DFT results

- Ga3Al2O6(AsO4) in R-3, (0001) surface: band alignment in G0W0 (on r2SCAN's bands) G₀W₀ ionisation potential (IP) 11.18 eV, E_vac − E_CBM (G0W0, most stable face) 6.38 eV